Computed values

Crystal & Case & Functional & Remark & Separation between the Na under attack and the departing O [Å] & Distance between the attacked Na and the N of the molecule [Å] & Interatomic distance between the reacting molecule's N and the migrating H [Å] & Leaving O–transferred H separation [Å] \\
\hline
Na$_2$Si$_2$O$_5$ in the amorphous state & reaction Na-O + NH3 → Na-NH2 + H-O of one molecule with one Na-O bond, typical Na–O bond of 2.33 Å, with 5 O around the attacked Na and 1 Si plus 3 Na on the leaving O, at angles of 94°, 101° and 113° to the bond, after reaction & r2SCAN+rVV10 & a learned potential made the glass; other bonds change too; the attacked bond doesn't fully break & 2.48 & 2.27 & 4.16 & 0.98 \\